DFT results

Task: estimate the GGA-PBE result for the PdNiSi₂(010) surface in Pmn2₁, #31 (10.7 Å thin film).
Answer: DOS near EF (about ±0.2 eV) 0.364 states/eV per atom

Task: estimate the GGA-PBEsol result for CoCdAs in P4/nmm, #129.
Answer: DOS near EF (about ±0.2 eV) 0.566 states/eV per atom, DOS spin polarization near EF -12.34 %, largest single-site spin moment (m_max) 0.736 μ_B, Voigt–Reuss–Hill shear modulus 36.86 GPa, modulus of elasticity (Hill average) 99.31 GPa and C11 161.2 GPa

Q: What does GGA-PBE give for the TiNbO₄(100) surface in Cmmm, #65 (6.7 Å thin film)?
A: The DOS near EF (about ±0.2 eV) is 0.486 states/eV per atom.

Task: estimate the WC result for the HfTi₂Fe(110) surface in P4/mmm, #123 (8.4 Å thin film) (remark: doubtful).
Answer: DOS near EF (about ±0.2 eV) 1.014 states/eV per atom

Task: estimate the PBE+D3(BJ) result for PtSTe in P3m1, #156.
Answer: DOS near EF (about ±0.2 eV) 0.264 states/eV per atom and Fermi velocity averaged over the Fermi surface 4.973 10⁵ m/s

Task: estimate the GGA-PBEsol result for the rock-salt indium phosphide(001) surface (8.2 Å thin film).
Answer: DOS near EF (about ±0.2 eV) 0.569 states/eV per atom

Task: estimate the PBE+rVV10L result for the (0001) surface plane of niobium digermanide (NbGe₂) in P6₂22, #180 (6.8 Å thin film).
Answer: DOS near EF (about ±0.2 eV) 1.014 states/eV per atom

Q: What does RPBE give for the (11-20) surface of InGaTe2 in R-3m (6.3 Å film)?
A: The DOS near EF (about ±0.2 eV) is 0.301 states/eV per atom.